Calculated properties

GLLB-SC predicts that Ga3AlAs4 [Amm2] (at 1.5 GPa) has a harmonic average of the effective mass of holes over crystal directions of 0.158 m0.
DFT-PBE predicts that ScCu2AlO4 (scandium copper aluminum oxide) [P-3m1] (remark: doubtful) has a harmonic average of the effective mass of holes over crystal directions of 1.422 m0.
DFT-PBE predicts that TiSiC2 [P6_3mc] (+3% (0001) biaxial strain, out-of-plane dimension fixed) (remark: doubtful) has a harmonic average of the effective mass of holes over crystal directions of 0.922 m0.
DFT-PBE gives β-Si3N4 [P63/m] (+2% biaxial strain in the (0001) plane) (remark: doubtful) a harmonic average of the effective mass of holes over crystal directions of 1.229 m0 and a strain energy Es of 13.82 meV atom⁻¹.
DFT-PBE gives Zn3Cd2Se4Te [Imm2] (biaxially strained by -1.5% in the (001) plane) (remark: doubtful) a harmonic average of the effective mass of holes over crystal directions of 0.571 m0.
GLLB-SC gives In2GaP3 [Cm] (-1.5% biaxial strain in the (001) plane, other dimensions held) a harmonic average of the effective mass of holes over crystal directions of 0.233 m0.
DFT-PBEsol gives tetragonal BaO2 [I4/mmm] ([100] axis strained uniaxially by +1%) a harmonic average of the effective mass of holes over crystal directions of 2.647 m0, a strain energy Es of 0.416 meV atom⁻¹ and an axial stress under uniaxial loading (tensile positive) of 0.988 GPa.
DFT-PBEsol predicts that MgAl2HfO6 [P4/mmm] (remark: doubtful) has a harmonic average of the effective mass of holes over crystal directions of 0.914 m0.
LAK predicts that HfTiO4 [Pnc2] (+2.4% biaxial strain in the (001) plane) has a harmonic average of the effective mass of holes over crystal directions of 1.504 m0.
DFT-PBE predicts that Cu2AlGaO4 [P-3m1] (remark: doubtful) has a harmonic average of the effective mass of holes over crystal directions of 4.118 m0.
DFT-PBE predicts that Cs2TlBiBr6 [Fm-3m] (-1.6% biaxial strain in the (001) plane) has a harmonic average of the effective mass of holes over crystal directions of 0.164 m0, a strain energy Es of 2.833 meV atom⁻¹ and a mean in-plane stress (negative in compression) of -0.638 GPa.
DFT-r2SCAN gives PbCsIBr2 [P4/mmm] a harmonic average of the effective mass of holes over crystal directions of 0.168 m0.